step SiH4* + Cl* → SiH3* + HCl* on CoSi2(111) with Si termination by r²SCAN+rVV10//rev-vdW-DF2 (remark: not checked against measurements; an adsorbed state has a lower form, perhaps behind a barrier) -> reaction energy relative to isolated adsorbed species, without coadsorbate interactions 0.07 eV
electron-induced dipolar dissociation of gaseous HfOBr into Br⁻ and HfO⁺ by CCSD(T)//ωB97X-D3(BJ) (remark: not checked against measurements) -> thermodynamic threshold energy at 0 K 8.05 eV